DFT results

We ran QSGW on ordered GeS0.5Se1.5 (Cm, No. 8) and found that its calculated smallest direct gap is 3.329 eV.
We ran TPSS on Mg4P2O (I4/mmm, No. 139) and found that its calculated smallest direct gap is 1.999 eV.